rev-vdW-DF2 gives a sheet of NbSe2 (+1% uniaxial strain along a shortest lattice vector) an average DOS within approximately ±0.2 eV of the Fermi level of 0.708 states/eV per atom.

DFT (LDA) gives SiAs2CSe5 in P3m1 an enthalpy of formation of 0.44 eV/atom.

Measurements on unstrained LaZnPO (P4/nmm) find a band gap of 1.5 eV (approximate). DFT (LDA) predicts that LaZnPO in P4/nmm ((100) biaxial strain, ε = +1%) has a theoretical lowest direct band-gap energy E$_{dir}$ of 0.457 eV.

DFT-PBE gives Al$_5$GaAs$_4$Sb$_2$ in P1 ((100) biaxial strain, ε = -2%) (remark: doubtful) an electron band mass of 0.10 m₀.